rhombohedral HgBiP (space group R3m) by OFR2 -> atomic volume 28 Å3/atom
monoclinic Cs4Pb4I3Cl9 (space group Pm), ε_biax = +1% in the (100) plane by r²SCAN -> atomic volume 38 Å3/atom
tetragonal ZrPd8 (space group I4/mmm) by GFN1-xTB (tight binding) -> atomic volume 17 Å3/atom
trigonal In5AlP4As2 (space group P3m1) by SevenNet-0+D3(BJ) (machine-learned potential) -> atomic volume 25 Å3/atom